LAK gives La3TiAl2O9 [Cmmm, orthorhombic] (biaxially strained by +1.6% in the (001) plane) a net moment of 0.06 μB per atom.

r²SCAN predicts that BaFe2PbO6 [P4/mmm, tetragonal] (biaxially strained by -1.6% in the (001) plane) has a net moment of 0.78 μB per atom.